Q: What does r2SCAN give for In in place of Si at the interface of MoSi2(001) on Si(110) (1.59×10¹⁴ per cm²) (remark: an idealized interface; this method failed its lab check)?
A: The electron injection barrier at the contact is 0.56 eV and the Schottky barrier height to p-type material, φBp is 0.22 eV.

Q: What does r2SCAN+rVV10 give for SrO₂(001)/BP(110)?
A: The work of separation W_sep is 1.11 J m⁻², the minimum distance across the interface d_min is 1.31 Å and the interface dipole barrier is -0.12 eV.

Q: What does r2SCAN give for crystalline Ag3Ti on amorphous HfO2 (remark: a learned potential made the glass)?
A: The separated-electrode WF is 3.937 eV and the unrelaxed work of separation is 1.912 J m⁻².

Task: estimate the r2SCAN+rVV10 result for AlTi₄N₃(0001)/InGaP₂(100) [zincblende (110)] (remark: this method failed a lab check: work of separation).
Answer: work of separation W_sep 3.13 J m⁻²

Task: estimate the r2SCAN result for Ti in contact with AlP(001).
Answer: interfacial energy -0.72 J m⁻²

Task: estimate the r2SCAN with HSE06 band edges result for TiGe₂ in contact with InGaP₂(110) (remark: this method failed a lab check: a barrier's change between two contacts on one III–V crystal; this method failed a lab check: a barrier's change between two nitrides or other such compounds on Si or Ge).
Answer: barrier height ΦBn 0.70 eV and barrier height ΦBp 1.04 eV

Q: What does r2SCAN give for Sn in place of Si at the interface of CoSi2(001) on Si(001), sevenfold (0.84×10¹⁴ per cm²) (remark: the contact is strongly strained; an idealized interface; this method failed its lab check)?
A: The E_seg (from bulk Si) is 0.09 eV and the dopant energy at the interface relative to that in bulk CoSi₂ is -0.86 eV.

Task: estimate the r2SCAN+rVV10 result for Hf₂Si(001)/BaSe(100).
Answer: minimum distance across the interface d_min 2.78 Å and interface dipole barrier 2.13 eV

Task: estimate the r2SCAN result for HfC in contact with Ge(110).
Answer: interfacial energy 1.06 J m⁻²

Task: estimate the r2SCAN+rVV10 with HSE06 band edges result for the Pt₂Si(112)/CuGaSe₂(110) contact (remark: this method failed a lab check: a barrier's change between two metals on one substrate).
Answer: barrier height ΦBn 0.47 eV and barrier height ΦBp 0.89 eV

Task: estimate the r2SCAN+rVV10 result for IrO₂(110)/GeSb₂Te₄(0001).
Answer: minimum distance across the interface d_min 2.04 Å and interface dipole barrier 1.41 eV

Task: estimate the r2SCAN+rVV10 with HSE06 band edges result for a ZnSe(110)/Sr₃SiO(100) stack.
Answer: valence band offset Ev(ZnSe) − Ev(Sr₃SiO) -1.81 eV and conduction band offset Ec(ZnSe) − Ec(Sr₃SiO) -0.15 eV

Q: What does r2SCAN+rVV10 with HSE06 band edges give for an InGaP₂(112) [zincblende (110)]/Ca₂SnO₄(010) stack?
A: The valence band offset Ev(InGaP₂) − Ev(Ca₂SnO₄) is 2.21 eV and the conduction band offset Ec(InGaP₂) − Ec(Ca₂SnO₄) is -0.48 eV.

Q: What does r2SCAN+rVV10 give for WS₂(0001)/GaAsO₄(0001)?
A: The work of separation W_sep is 0.30 J m⁻², the minimum distance across the interface d_min is 2.80 Å and the interface dipole barrier is -0.47 eV.

Q: What does HSE06 + SOC give for the CdS/CdS₁₋ₓSeₓ (x = 0.1875) heterojunction on a (001) InP substrate?
A: The conduction band offset Ec(CdS₀.₈₁₂₅Se₀.₁₈₇₅) − Ec(CdS) is -0.024 eV, the valence band offset Ev(CdS) − Ev(CdS₀.₈₁₂₅Se₀.₁₈₇₅) is -0.163 eV, the calculated bandgap of CdS is 2.092 eV and the calculated bandgap of CdS₀.₈₁₂₅Se₀.₁₈₇₅ is 1.905 eV.

Q: What does r2SCAN give for La3Sn7 on α-Ga2O3(0001)?
A: The interfacial energy is -1.05 J m⁻².

Task: estimate the r2SCAN+rVV10 with HSE06 band edges result for a Gd₃BiO₃(100)/orthorhombic BaTiO₃(100) stack (remark: 4f levels left out).
Answer: valence band offset Ev(Gd₃BiO₃) − Ev(BaTiO₃) 4.16 eV and conduction band offset Ec(Gd₃BiO₃) − Ec(BaTiO₃) 1.27 eV

Q: What does HSE06 + SOC give for the In₀.₃₁₂₅Ga₀.₆₈₇₅As₀.₄₃₇₅P₀.₅₆₂₅/In₀.₃₁₂₅Al₀.₆₈₇₅As₀.₃₇₅P₀.₆₂₅ heterojunction on a (001) GaAs substrate?
A: The conduction band offset Ec(In₀.₃₁₂₅Al₀.₆₈₇₅As₀.₃₇₅P₀.₆₂₅) − Ec(In₀.₃₁₂₅Ga₀.₆₈₇₅As₀.₄₃₇₅P₀.₅₆₂₅) is 0.092 eV, the valence band offset Ev(In₀.₃₁₂₅Ga₀.₆₈₇₅As₀.₄₃₇₅P₀.₅₆₂₅) − Ev(In₀.₃₁₂₅Al₀.₆₈₇₅As₀.₃₇₅P₀.₆₂₅) is 0.393 eV, the calculated bandgap of In₀.₃₁₂₅Ga₀.₆₈₇₅As₀.₄₃₇₅P₀.₅₆₂₅ is 1.542 eV and the calculated bandgap of In₀.₃₁₂₅Al₀.₆₈₇₅As₀.₃₇₅P₀.₆₂₅ is 2.026 eV.

Task: estimate the r2SCAN+rVV10 with HSE06 band edges result for an Ag(111)/GeO₂(110) (rutile structure) stack.
Answer: barrier height ΦBn 0.28 eV

Task: estimate the r2SCAN+rVV10 result for Fd-3m ScNi2(110) on Cmcm CrB(111).
Answer: work of separation W_sep 4.81 J m⁻², minimum distance across the interface d_min 1.94 Å and junction contact potential -0.85 eV

Q: What does r2SCAN+rVV10 give for a La(111)/Al₂O₃(100) (β-gallia structure) stack?
A: The metal–substrate distance is 2.60 Å.

Task: estimate the r2SCAN+rVV10 with HSE06 band edges result for the TiAl₃(112)/Ga₂S₃(010) contact (remark: this method failed a lab check: a barrier's change between two metals on one substrate).
Answer: barrier height ΦBn 1.33 eV and barrier height ΦBp 1.65 eV

Q: What does r2SCAN+rVV10 give for two-layer MnSb₂F₁₂ (remark: this method failed a lab check: normal stiffness)?
A: The normal stiffness per unit area is 57.4 GPa/nm.

Task: estimate the r2SCAN with HSE06 band edges result for Co3In on amorphous ZrO2 (remark: a learned potential made the glass; doubtful).
Answer: barrier height ΦBp 3.803 eV